Computed values

| formula | symmetry | method | atomic volume [Å3/atom] |
|---|---|---|---|
| stannite Cu2ZnGeS4 | I-42m | r2SCAN | 18.5 |